tetragonal (P42/nmc) HfO2 with Mg on 3.12% of the cation sites and compensating vacancies on 1.56% of the O sites, clamped to the polar phase's (111) plane at -3% biaxial strain, in its own lowest orientation, one quasi-random Hf31MgO63 cell
functional: r²SCAN+rVV10
remark: this method missed its lab check; the tetragonal cell is distorted, and is tetragonal only on average
mean static dielectric constant at fixed strain: 18.5
static permittivity normal to the film at fixed strain, with its fourfold axis at about 55° to the film's normal: 15.1
lowest eigenvalue of the clamped static dielectric tensor: 14.8
middle principal static relative permittivity at fixed strain: 17.7
highest principal static relative permittivity at constant strain: 23.1